Formula; Symmetry; Case; Method; Remark; Result
Cu₄InGa₃O₈; P-3m1, No. 164; (10-10) biaxial strain, ε_∥ = +2%, ε_⊥ = 0; PBEsol; -; "⟨d_NN⟩ 1.920 angstrom; smallest first-neighbour distance of oxygen 1.871 angstrom; first-shell O bond distance (max.) 2.055 angstrom"
AlGa₃N₂P₂; P3m1, No. 156; (0001) biaxial strain, ε_∥ = +2.4%, ε_⊥ = 0; PBEsol; -; "⟨d_NN⟩ 2.073 angstrom; smallest first-neighbour distance of gallium 1.961 angstrom; first-shell Ga bond distance (max.) 2.374 angstrom"
Ta₂NbN₃; Imm2, No. 44; (001) biaxial strain, ε_∥ = +2.4%, ε_⊥ = 0; r2SCAN; -; "⟨d_NN⟩ 2.099 angstrom; smallest first-neighbour distance of tantalum 2.038 angstrom; first-shell Ta bond distance (max.) 2.212 angstrom"
Ta₂SiGe₃; Amm2, No. 38; at the lattice parameters of W₂SiGe₃; PBE; -; "⟨d_NN⟩ 2.698 angstrom; avg. NN distance at the Ta site (10 neighbors) 2.714 angstrom"
CaPbZr₂O₆; Pmm2, No. 25; -; LDA; doubtful; "⟨d_NN⟩ 2.093 angstrom; length of lattice vector a 4.024 angstrom"
CsRbAg4I6; Amm2; +2.4% uniaxial strain along [010], other dimensions held; PBEsol; -; "⟨d_NN⟩ 2.979 angstrom; smallest first-neighbour distance of iodine 2.776 angstrom; first-shell I bond distance (max.) 2.928 angstrom"
Sn₆C; P-31c, No. 163; at the lattice parameters of Sn₆O; rev-vdW-DF2; -; "⟨d_NN⟩ 2.472 angstrom; avg. NN distance at the C site (6 neighbors) 2.472 angstrom"
HfZrN2Br2; -; sheet, +3% uniaxial strain in its plane, at right angles to a shortest lattice vector; LDA; -; "⟨d_NN⟩ 2.348 angstrom; thickness excluding van der Waals radii 6.407 angstrom; smallest first-neighbour distance of bromine 2.815 angstrom; first-shell Br bond distance (max.) 3.185 angstrom; lateral strain ε_lat (in-plane) -1.175 %"
MoRuNi2; Pmmm; on the lattice of MoFeNi2; PBEsol; -; "⟨d_NN⟩ 2.489 angstrom; avg. NN distance at the Ru site (12 neighbors) 2.544 angstrom"
Na₄Au₂SbAs; Amm2, No. 38; (100) biaxial strain, ε_∥ = +1.5%, ε_⊥ = 0; PBE; -; "⟨d_NN⟩ 2.854 angstrom; smallest first-neighbour distance of gold 2.532 angstrom; first-shell Au bond distance (max.) 2.991 angstrom"
Li₂NaSb; Fm-3m, No. 225; at the lattice parameters of Li₂NaBi; LDA; -; "⟨d_NN⟩ 2.944 angstrom; avg. NN distance at the Sb site (8 neighbors) 2.944 angstrom"
MgBr₂; R-3m, No. 166; at the lattice parameters of MgCl₂; PBE+D3(BJ); -; "⟨d_NN⟩ 2.588 angstrom; avg. NN distance at the Br site (3 neighbors) 2.588 angstrom"
Au6SnGe; Pmm2; -2.4% biaxial strain in the (001) plane, other dimensions held; PBEsol; -; "⟨d_NN⟩ 2.846 angstrom; smallest first-neighbour distance of tin 2.881 angstrom; first-shell Sn bond distance (max.) 2.902 angstrom"
WMo2ReS8; P3m1; +4.5% shear strain between [1-100] and [11-20]; PBE+D3(BJ); -; "⟨d_NN⟩ 2.385 angstrom; smallest first-neighbour distance of sulfur 2.380 angstrom; first-shell S bond distance (max.) 2.424 angstrom"
theta-Al₂O₃; -; (001) biaxial strain, ε_∥ = +1.6%, ε_⊥ = 0; PBEsol; -; "⟨d_NN⟩ 1.807 angstrom; smallest first-neighbour distance of oxygen 1.771 angstrom; first-shell O bond distance (max.) 2.032 angstrom"
HfWO₄; Cmmm, No. 65; at the lattice parameters of HfZrO₄; PBEsol; -; "⟨d_NN⟩ 2.068 angstrom; avg. NN distance at the W site (6 neighbors) 2.066 angstrom"